Simulation summary

At the r2SCAN level, orthorhombic BaFe2Se3 (Pmc2_1, #26) shows a modulus of rigidity of 17 GPa and an E-modulus of 45 GPa.